Mg2SnSiN4 (space group #17), neutral N monovacancy (V_N) (next to 1 Si), 32-atom cell
functional: r2SCAN+D3(BJ)
net spin magnetic moment per cell: 1 μB
max. atomic spin moment ms: 0.100 μB

ScIn3S6 (space group P21/m), Y substituting for Sc, 1 in 4
functional: optPBE-vdW
remark: doubtful: it includes the strain energy of another functional's geometry
substitution energy E_sub: -1.0 eV

V6AuSi (space group #200), neutral vanadium on the Si site, 32-atom cell, from the pure elements
functional: r2SCAN
defect formation enthalpy ΔHf: 1.5 eV

NbW2Mo8(100) surface (space group #12), 11.2 Å film
functional: HSE06
workfunction: 3.8 eV

La3TiAlS7 (space group #173), Sn at the Al position (Sn_Al), 1 in 4
functional: r2SCAN
unit cell dimension a: 10.13 Å
unit-cell parameter c: 6.308 Å
mean dopant-site bond length (CN = 4): 2.390 Å
lattice volume change on a per-atom basis: 0.553 %

Zr2TiSi2 (space group #127)
functional: HSE06
remark: doubtful: it includes the strain energy of another functional's geometry
enthalpy of formation: -0.9 eV atom⁻¹

Hf3Si (space group #221)
functional: r2SCAN+SOC
density of states within about 0.2 eV of the Fermi energy: 0.732 states/eV per atom
mean Fermi velocity ⟨vF⟩: 3.839 10⁵ m/s

MgPb2SnSe4 (space group #2), Cl at the Se position (Cl_Se) (next to 1 Mg, 3 Pb and 2 Sn), 1 in 16
functional: PBEsol
substitution energy E_sub: -0.1 eV

In3Ga2Te5 (space group #139)
functional: r2SCAN+SOC
density of states within about 0.2 eV of the Fermi energy: 0.410 states/eV per atom

Si5Ge3SnC (space group #8)
functional: PET-OMAD-S (machine-learned potential)
enthalpy of formation: 0.2 eV atom⁻¹

LaY4Al5 (space group P4/mmm), (101) surface, 10.6 Å film
functional: v2-sregTM
theoretical VBM–CBM gap: 0.0 eV

Ga2Al6N6AsP (space group #8)
functional: r2SCAN
enthalpy of formation: -1.0 eV atom⁻¹

TaNb7As3P5 (space group #5), neutral Nb monovacancy (V_Nb) (site 1 of 4), 32-atom cell, from the pure elements
functional: PBEsol
defect formation enthalpy ΔHf: 4.4 eV

InAlAsSb (space group #31)
functional: HSE12
theoretical VBM–CBM gap: 1.3 eV

Ru3CoRh2Al6 (space group #65)
functional: HSE06
density of states within about 0.4 eV of the Fermi energy: 0.283 states/eV per atom
ΔH_mix relative to RuCoAl2 (P4/mmm) and RuRhAl2 (P4/mmm): 4.986 meV atom⁻¹

Ru4PdSi5(110) surface (space group #123), 6.2 Å film
functional: r2SCAN+SOC
remark: doubtful: it includes the strain energy of another functional's geometry
γ_surf: 1.4 J m-2

Ta13Nb3 (space group #38), neutral Ta monovacancy (V_Ta) (site 3 of 7), 32-atom cell, Ta-rich
functional: HSE06
remark: doubtful: it includes the strain energy of another functional's geometry
defect formation enthalpy ΔHf: 2.8 eV

Mg4NiO5 (space group C2/m)
functional: PBEsol+SOC
max. atomic spin moment ms: 1.521 μB
magnitude of the largest atomic orbital magnetic moment: 0.132 μB

MgZr4Zn(110) surface (space group #123), 4.4 Å film
functional: LDA
remark: doubtful: it includes the strain energy of another functional's geometry
γ_surf: 1.8 J m-2

GaAl3N2P2(11-20) surface (space group #156), 8.7 Å film
functional: r2SCAN
average nearest-neighbour interatomic distance: 2.030 Å
distance between the top and bottom atomic planes of the slab: 8.219 Å
minimum nearest-neighbour distance: 1.790 Å

Li2IrBr6 (space group #162)
functional: PBEsol
net spin moment: 0.1 μB/atom

Fe11Si (space group C2/m), Os substituting for Fe (site 1 of 5), 1 in 33
functional: HSE06
density of states within about 0.4 eV of the Fermi energy: 0.379 states/eV per atom
spin polarization near EF: -37.89 %
net spin magnetic moment per cell: 90.33 μB
max. atomic spin moment ms: 3.095 μB

Sc4SbBi3(110) surface (space group #13), 10.6 Å film
functional: r2SCAN+SOC
theoretical VBM–CBM gap: 0.0 eV

Co3Ni(100) surface (space group #59), 11.9 Å film
functional: r2SCAN+rVV10
γ_surf: 2.7 J m-2